DFT results

| Formula | System | Functional | Remark | Result |
|---|---|---|---|---|
| bare α-Al2O3(0001) | surface Al atom (bonded to 3 O, and to I of the adsorbate; 0.5 Å above the adsorbate-free surface's top heavy atom) beside reacted HfI4 (split into HfI3 (on Al and O) and I (on Al)), coverage 0.73 per nm² | r2SCAN ΔSCF on r2SCAN+rVV10 geometries | its lab check passed, but had no case like this; other products may be lower | Al 2p3/2 binding energy shift relative to the substrate peak -0.91 eV; initial-state contribution to the Al 2p3/2 core-level shift relative to the substrate peak -0.91 eV; final-state term of ΔEB(Al 2p3/2) relative to the substrate peak 0.00 eV |
| pristine AlN(10-10) | surface Al atom (bonded to 3 N, and to C of the adsorbate; 0.1 Å below the adsorbate-free surface's top heavy atom) beside reacted SiMe4 (split into C3H9Si (on Al and N) and CH3 (on Al)), coverage 1.08 per nm² | PBEsol ΔSCF on r2SCAN+rVV10 geometries | its lab check passed, but had no case like this; other products may be lower | Al 2p3/2 binding energy shift relative to the substrate peak 0.65 eV |
| bare RuAl(110) | surface Al atom (bonded to 6 Ru and 3 Al, and to Cl of the adsorbate; level with the adsorbate-free surface's top heavy atom; one of 2 alike) beside reacted Cl2 (split into 2 × Cl (on Al and Ru)), coverage 1.00 per nm² | PBEsol ΔSCF on r2SCAN+rVV10 geometries | its lab check passed, but had no case like this; other products may be lower | Al 2p3/2 binding energy shift relative to the substrate peak 0.68 eV |